Simulation summary

## isolated neutral Ir–Ir diatomic system, zero of energy at infinitely separated atoms, lowest electronic state obtained
scalar-relativistic Hartree-Fock results
remark: not checked against measurements; lacks spin-orbit coupling, which matters here
interatomic potential at 1.8 Å: 7.056 eV
interatomic potential at 2 Å: 1.965 eV
interatomic potential at 2.2 Å: 0.236 eV

## Pca2₁ Hf0.5Zr0.5O2 with 3.12% Ca on cation sites, compensated by vacancies on 1.56% of O sites, (111) film, -2% biaxial strain, one Zr16Hf15CaO63 SQS, lowest-barrier unconstrained switching path found, 32 f.u.
LDA results
remark: not checked against measurements
polarization switching barrier: 30.0 meV per formula unit

## [Cu(C6H4N3)(H2O)] dissolved in water, linear, singlet, ligand bound by 1 ring N; ligand, in any protonation state: benzotriazole
ωB97M-V/SMD//B3LYP-D4 with 12 explicit outer waters results
net IAO charge on the outer-sphere waters: -0.01 e

## decomposition of adsorbed Mo(CH2CHCH2)(CO) to adsorbed Mo(CO) and adsorbed CH2CHCH2 on the Mo(110) surface
RPBE//rev-vdW-DF2 results
remark: this method puts whole depositions too far uphill
reaction energy for separately adsorbed reactants and products: 0.35 eV

## CH3CHCH3* → CH3CCH3* + H* on the Si-terminated tetragonal WSi2(112) surface
RPBE//rev-vdW-DF2 results
remark: not checked against measurements
reaction energy for separately adsorbed reactants and products: 0.72 eV

## glassy InGaZnO4, O atom (neighbours Zn at 1.90 Å (which has 3 O), Zn at 2.00 Å (4 O), Zn at 2.01 Å (4 O), In at 2.18 Å (6 O)), no defects, quench #8, broadening = 1 eV, energy calibrated to expt. ZnO peak
LAK with a full core hole on r2SCAN geometries results
remark: such values missed their lab check; a learned potential made the glass
oxygen K-edge photoabsorption onset (defined by σ reaching 0.25 Mb): 532.01 eV
centre of gravity of the oxygen K-edge X-ray absorption spectrum over 528–548 eV: 538.57 eV
energy position of peak 1 of 4 in the O K-edge X-ray absorption near-edge structure: 533.4 eV
photon energy of O K-edge absorption peak 2 of 4: 536.8 eV
O K-edge absorption peak energy (3rd of 4 peaks): 543.6 eV
O K-edge NEXAFS peak position (4th of 4): 545.7 eV

## wurtzite-type GaN with magnesium substituted on 16.7% and tantalum on 8.33% of the cation sites, fully relaxed, single Ga36Mg8Ta4N48 SQS
r2SCAN+rVV10 results
remark: not checked against measurements
thickness-extensional coupling factor squared, k_t²: 3.5 %

## aq. reaction forming InF(OH)2(H2O) plus Sn(OH)4 from HF plus Sn(OH)3(OIn(OH)2(H2O)), in pure water, 1 M undissociated molecules, continuum solvation only
LC-ωPBE-D3(BJ)/SMD//B3LYP-D4 results
remark: checked against only a few measurements; the continuum hydrates HF too weakly
Gibbs free energy of reaction at 25 °C: -44.3 kJ mol⁻¹

## amorphous WO3 with 4.1 OH per nm² (a model of tungsten's native oxide), reaction [C4H12NSi]H* + Ru(EtCp)2 → [C4H12NSi]Ru(EtCp)* + EtCpH (Ru(EtCp)2 = bis(ethylcyclopentadienyl)ruthenium) at a full inhibitor layer of bis(dimethylamino)dimethylsilane (bound by SiMe2(NMe2)2 + 2 H* → SiC4H13N* + C2H7N; 2.0 per nm²), 1.46 nm² cell
ωB97M-V//r2SCAN+rVV10 results
remark: not checked against measurements; a structure isn't fully relaxed; from a constrained structure, not a true saddle; one patch of a glass that a learned potential made
energy of the transition state with respect to the separated reactants: 4.33 eV
activation barrier from the adsorbed state: 5.30 eV

## cubic yttrium oxide, interstitial oxygen, charge -1, spin 1/2, about C1 symmetry, nucleus: O with 4 Y at 2.24 to 2.34 Å and 1 O at 2.29 Å, 2.29 Å from the atom with the most spin
HSE06 results
remark: this charge is never the stable one
isotropic hyperfine parameter a for ¹⁷O: -55.7 MHz
¹⁷O anisotropic hfi parameter (A∥ − a)/2: -42.8 MHz
¹⁷O quadrupole coupling constant: -3.86 MHz
η_Q: 0.34
spin-up minus spin-down electron count in the atom's Voronoi cell: 0.261 electrons
local s-channel spin population (PAW-sphere projection): 0.009 electrons

## periodic (101) heterostructure of rutile-structured TiO2 and GeO2, 2:1 cation layers per repeat, no external stress
GGA-PBEsol results
remark: not checked against measurements
total energy referenced to 0.667 rutile-phase TiO2 plus 0.333 rutile-phase GeO2: 60.8 meV per formula unit

## zinc sulfide [F-43m], γ-line for a rigid shift of 1/2[1-10] on the (111) plane, shuffle set, normal strain of −3% (negative = compressive), energies as enthalpies at that constant normal stress
LDA on r2SCAN geometries results
remark: not checked against measurements
unstable stacking-fault energy, also relaxed sideways: 800 mJ/m²